Simulation summary

Formula, Case, Functional, Remark, Segregation energy from an interstitial site in bulk Ag (negative if bound) (most stable site) [eV]
H-doped Ag Σ5 (210)[001] symmetric tilt grain boundary (fcc), one solute atom per 0.75 nm², RPBE, the same calculation in r2SCAN missed its lab check, -0.14